Calculations on BaPbW2O8 [I-4] with HSE06 with spin-orbit coupling yield a band gap with spin-orbit coupling in HSE06 of 4.57 eV, a spin splitting at the valence edge in HSE06 of 54 meV, a spin splitting at the conduction edge in HSE06 of 148 meV, a valley splitting of the valence edge in HSE06 of 54 meV and an excess of the least direct gap over the band gap with spin-orbit coupling in HSE06 of 0.32 eV. Calculations on SrBi₂O₄ [C2/m, no. 12] with r2SCAN+rVV10 yield a net moment of 0.0 μB/atom. Calculations on ordered Cs₀.₅K₀.₅MgF₃ [Fm3̄m, no. 225] (compare: mixture) with BEEF-vdW against the same mixture yield an energy in BEEF-vdW above the mixture of its competing phases of 49 meV per atom. Calculations on Rb₂CdSnTe₄ [I4̄2m, no. 121] with hybrid DFT (HSE06) yield a calculated band gap of 1.5 eV. Calculations on NaBeF₃ [Cc, no. 9] with r2SCAN, of the electrons alone, at long wavelengths yield a birefringence of 0.011 and a refractive index of 1.293. With DFT (r2SCAN), we obtain for Hf₂ZrPd [P4/mmm, no. 123] a density of 11.41 g/cm³, a cohesive energy of 5.97 eV/atom and a states at Fermi level of 0.786 per eV per atom. With DFT (r2SCAN), we obtain for Na₂MgF₄ [I4/mmm, no. 139] an energy of formation of -3.3 eV/atom. With r2SCAN+rVV10, we obtain for Zr5P3Te4 [P-3m1] a density of 6.09 g/cm³, an energy above competing phases of 6 meV/atom, a cohesive energy of 5.54 eV/atom and a states at Fermi level of 0.27 per eV per atom. With the learned potential PET-OMATPES, at its own relaxed structure and not DFT's, we obtain for Cr₂BeB₃ [P6₃/mmc, no. 194] a volume in a learned potential, at its own relaxed structure of 7.36 Å³ per atom, a formation energy in a learned potential, at its own relaxed structures of -0.208 eV per atom and an energy above rivals in a learned potential, at its own relaxed structures of 196 meV per atom. With DFT (r2SCAN), we obtain for Ga3Al7 [I-4m2] a volume of 16 Å³/atom. Calculations on Sc₂IrAu [Fm3̄m, no. 225] with DFT (PBEsol) yield a logarithmic mean energy of the phonons that couple of 8.8 meV, a London penetration depth without defects of 40 nm, a coherence length without defects of 3017 nm and a product of λ and the phonons' mean square energy of 81 meV². With r2SCAN+rVV10, we obtain for LaLuBiO₂ [C2/m, no. 12] a density of 8.81 g/cm³, an energy above competing phases of 41 meV/atom, a cohesive energy of 6.33 eV/atom and a states at Fermi level of 0.14 per eV per atom.